{"compound": "orthorhombic Y-Sc-Pd compound Y5ScPd6", "space_group": "#71", "method": "r²SCAN", "Fermi-level density of states [per eV per atom]": 0.58}
{"compound": "monoclinic lithium iron hafnium oxide (Li4FeHfO6)", "space_group": "#5", "method": "r²SCAN+U shifted to the HSE06 gap", "n(589 nm) at 39° from c": 1.06, "refractive index along the b axis at 589 nm": 1.72, "principal refractive index at 589 nm (21° from a)": 2.44}
{"compound": "SrCr2As2", "space_group": "I4/mmm", "method": "r²SCAN", "EFG Vzz (Sr) [×10²¹ V/m²]": -1.66, "η of the EFG at Sr": 0.00, "magnitude of CQ(Sr) [MHz]": 12.3, "highest NQR transition frequency for Sr [MHz]": 2.05, "EFG Vzz (Cr) [×10²¹ V/m²]": 2.13, "η of the EFG at Cr": 0.00}
{"compound": "rhombohedral indium sulfide (In7S10)", "space_group": "#155", "method": "r²SCAN + SOC", "valence-band spin splitting [meV]": 0.00, "spin splitting of the conduction band [meV]": 0.00}
{"compound": "Sc2Te2S2O13", "space_group": "P-1", "method": "r²SCAN", "average Sc Bader charge [e]": 2.22, "average Te Bader charge [e]": 2.46, "average S Bader charge [e]": 4.13, "average O Bader charge [e]": -1.36}
{"compound": "tetragonal Ta-Nb-Ru compound TaNb14Ru", "space_group": "#123", "method": "r²SCAN", "average atomic basin volume of tantalum from Bader analysis [Å^3]": 19.1, "average atomic basin volume of niobium from Bader analysis [Å^3]": 17.3, "average atomic basin volume of ruthenium from Bader analysis [Å^3]": 20.9}
{"compound": "La2Ni4Ge3Sb", "space_group": "P-4m2", "method": "r²SCAN", "average La Bader charge [e]": 1.54, "average Ni Bader charge [e]": -0.42, "average Ge Bader charge [e]": -0.42, "average Sb Bader charge [e]": -0.16}
{"compound": "Ca2YPd9", "space_group": "P4/mmm", "method": "r²SCAN", "atomic volume [Å3/atom]": 17.1}